First-principles data

## inverse spinel magnesium indium sulfide (Imma, #74)
a calculation of effective masses (r2SCAN on HSE06's structure, without spin-orbit coupling) results
⟨m<sub>h</sub>*⟩: 1.38 m_e
m*<sub>DOS</sub>,e: 0.17 m_e
electron effective mass in the lightest direction: 0.15 m_e
m*<sub>e</sub> along the heaviest axis: 0.20 m_e
energy of the next band above the CBM at the same k-point, relative to the CBM: 0.48 eV
DOS effective mass m<sub>d</sub>* for holes: 8.47 m_e

## GaPSeS<sub>3</sub> (P2<sub>1</sub>/c, #14)
r2SCAN+rVV10, averaged at 300 K results
⟨m<sub>h</sub>*⟩: 2.16 m_e

## lead aluminate (PbAl<sub>2</sub>O<sub>4</sub>) (Ama2, #40)
r2SCAN, averaged at 300 K results
⟨m<sub>h</sub>*⟩: 2.46 m_e

## SrZrN<sub>2</sub> (R-3m, #166)
r2SCAN, averaged at 300 K results
⟨m<sub>h</sub>*⟩: 0.54 m_e

## RbLiTiO<sub>3</sub> (Cmcm, #63)
r2SCAN, averaged at 300 K results
⟨m<sub>h</sub>*⟩: 2.16 m_e

## BaMgGeS<sub>4</sub> (I-4, #82)
r2SCAN, averaged at 300 K results
⟨m<sub>h</sub>*⟩: 1.75 m_e

## Tl<sub>5</sub>Se<sub>2</sub>Br (I4/mcm, #140)
r2SCAN+rVV10, averaged at 300 K results
⟨m<sub>h</sub>*⟩: 0.26 m_e

## Sr<sub>2</sub>ZnO<sub>2</sub>Cl<sub>2</sub> (I4/mmm, #139)
r2SCAN+rVV10, averaged at 300 K results
⟨m<sub>h</sub>*⟩: 0.73 m_e

## RbLi3O2 (C2/m)
r2SCAN, averaged at 300 K results
⟨m<sub>h</sub>*⟩: 4.29 m_e

## anti-Ruddlesden-Popper Ca<sub>4</sub>Sb<sub>2</sub>O (I4/mmm, #139)
a calculation of effective masses (r2SCAN on HSE06's structure, without spin-orbit coupling) results
⟨m<sub>h</sub>*⟩: 0.45 m_e
m*<sub>DOS</sub>,e: 0.33 m_e
electron effective mass in the lightest direction: 0.20 m_e
m*<sub>e</sub> along the heaviest axis: 1.07 m_e
energy of the next band above the CBM at the same k-point, relative to the CBM: 0.54 eV
DOS effective mass m<sub>d</sub>* for holes: 0.86 m_e

## ZrSnO3 (R-3)
r2SCAN, averaged at 300 K results
⟨m<sub>h</sub>*⟩: 0.62 m_e

## YInSe2 (R-3m)
r2SCAN+rVV10, averaged at 300 K results
⟨m<sub>h</sub>*⟩: 0.23 m_e

## HgCdV4O12 (P-1)
r2SCAN, averaged at 300 K results
⟨m<sub>h</sub>*⟩: 1.29 m_e

## ZnBe<sub>2</sub>N<sub>2</sub> (I4/mmm, #139)
r2SCAN, averaged at 300 K results
⟨m<sub>h</sub>*⟩: 1.08 m_e

## Sn<sub>6</sub>SiO<sub>8</sub> (F-43m, #216)
a calculation of effective masses (r2SCAN on HSE06's structure, without spin-orbit coupling) results
⟨m<sub>h</sub>*⟩: 1.48 m_e
m*<sub>DOS</sub>,e: 1.23 m_e
electron effective mass in the lightest direction: 0.50 m_e
m*<sub>e</sub> along the heaviest axis: 0.50 m_e
energy of the next band above the CBM at the same k-point, relative to the CBM: 1.48 eV
DOS effective mass m<sub>d</sub>* for holes: 5.41 m_e

## wurtsalt ZnZrN2 (P3m1)
r2SCAN, averaged at 300 K results
⟨m<sub>h</sub>*⟩: 0.61 m_e

## Mg3Ga4Se4S5 (P-3m1)
r2SCAN+rVV10, averaged at 300 K results
⟨m<sub>h</sub>*⟩: 2.39 m_e

## cadmium tin phosphide (CdSnP<sub>2</sub>) (Pna2<sub>1</sub>, #33)
r2SCAN, averaged at 300 K results
⟨m<sub>h</sub>*⟩: 0.56 m_e

## ordered PbSn<sub>0.5</sub>Ge<sub>0.5</sub>S<sub>2</sub> (Cm, #8)
r2SCAN, averaged at 300 K results
⟨m<sub>h</sub>*⟩: 1.05 m_e

## RbHgAuSe<sub>2</sub> (Cmme, #67)
r2SCAN+rVV10, averaged at 300 K results
⟨m<sub>h</sub>*⟩: 0.66 m_e

## Cd2P3I (C2/c)
a calculation of effective masses (r2SCAN on HSE06's structure, without spin-orbit coupling) results
⟨m<sub>h</sub>*⟩: 0.70 m_e
m*<sub>DOS</sub>,e: 0.48 m_e
electron effective mass in the lightest direction: 0.24 m_e
m*<sub>e</sub> along the heaviest axis: 0.37 m_e
energy of the next band above the CBM at the same k-point, relative to the CBM: 0.97 eV
DOS effective mass m<sub>d</sub>* for holes: 1.09 m_e

## MgTiN2 (Pmmn)
a calculation of effective masses (r2SCAN on HSE06's structure, without spin-orbit coupling) results
⟨m<sub>h</sub>*⟩: 0.59 m_e
m*<sub>DOS</sub>,e: 1.40 m_e
electron effective mass in the lightest direction: 0.27 m_e
energy of the next band above the CBM at the same k-point, relative to the CBM: 0.36 eV
r2SCAN DOS effective mass of holes: 1.21 m_e
smallest principal effective mass of holes: 0.36 m_e

## YSbO<sub>4</sub> (P2/c, #13)
a calculation of effective masses (r2SCAN on HSE06's structure, without spin-orbit coupling) results
⟨m<sub>h</sub>*⟩: 3.38 m_e
m*<sub>DOS</sub>,e: 0.49 m_e
electron effective mass in the lightest direction: 0.45 m_e
m*<sub>e</sub> along the heaviest axis: 0.60 m_e
energy of the next band above the CBM at the same k-point, relative to the CBM: 2.10 eV
DOS effective mass m<sub>d</sub>* for holes: 6.60 m_e

## ordered Mg<sub>0.5</sub>Zn<sub>0.5</sub>Te (F-43m, #216)
r2SCAN, averaged at 300 K results
⟨m<sub>h</sub>*⟩: 0.72 m_e

## ordered ZnGeSb<sub>0.5</sub>P<sub>1.5</sub> (C2, #5)
a calculation of effective masses (r2SCAN on HSE06's structure, without spin-orbit coupling) results
⟨m<sub>h</sub>*⟩: 0.37 m_e
m*<sub>DOS</sub>,e: 0.26 m_e
electron effective mass in the lightest direction: 0.18 m_e
m*<sub>e</sub> along the heaviest axis: 0.21 m_e
energy of the next band above the CBM at the same k-point, relative to the CBM: 0.55 eV
DOS effective mass m<sub>d</sub>* for holes: 0.55 m_e

## SrPbS<sub>2</sub> (I4<sub>1</sub>/amd, #141)
r2SCAN, averaged at 300 K results
⟨m<sub>h</sub>*⟩: 0.37 m_e

## zinc phosphorus triselenide (Zn<sub>2</sub>P<sub>2</sub>Se<sub>6</sub>) (R-3, #148)
a calculation of effective masses (r2SCAN on HSE06+D3's structure, without spin-orbit coupling) results
⟨m<sub>h</sub>*⟩: 0.70 m_e
m*<sub>DOS</sub>,e: 0.26 m_e
electron effective mass in the lightest direction: 0.16 m_e
m*<sub>e</sub> along the heaviest axis: 0.80 m_e
energy of the next band above the CBM at the same k-point, relative to the CBM: 0.82 eV
DOS effective mass m<sub>d</sub>* for holes: 3.29 m_e

## GaSiAsS (P-6m2)
r2SCAN+rVV10, averaged at 300 K results
⟨m<sub>h</sub>*⟩: 0.44 m_e

## hexagonal InGaO<sub>3</sub> (P6<sub>3</sub>/mmc, #194)
a calculation of effective masses (r2SCAN on HSE06's structure, without spin-orbit coupling) results
⟨m<sub>h</sub>*⟩: 2.65 m_e
m*<sub>DOS</sub>,e: 0.23 m_e
electron effective mass in the lightest direction: 0.22 m_e
m*<sub>e</sub> along the heaviest axis: 0.23 m_e
energy of the next band above the CBM at the same k-point, relative to the CBM: 2.34 eV
DOS effective mass m<sub>d</sub>* for holes: 7.90 m_e

## CsYTe<sub>2</sub> (P6<sub>3</sub>/mmc, #194)
r2SCAN+rVV10, averaged at 300 K results
⟨m<sub>h</sub>*⟩: 0.67 m_e

## BiPdNbO5 (Pm)
r2SCAN+rVV10, averaged at 300 K results
⟨m<sub>h</sub>*⟩: 1.94 m_e

## cubic perovskite rubidium tantalate
a calculation of effective masses (r2SCAN on HSE06's structure, without spin-orbit coupling) results
⟨m<sub>h</sub>*⟩: 2.09 m_e
m*<sub>DOS</sub>,e: 1.76 m_e
electron effective mass in the lightest direction: 0.46 m_e
m*<sub>e</sub> along the heaviest axis: 0.46 m_e
energy of the next band above the CBM at the same k-point, relative to the CBM: 0.00 eV
DOS effective mass m<sub>d</sub>* for holes: 7.65 m_e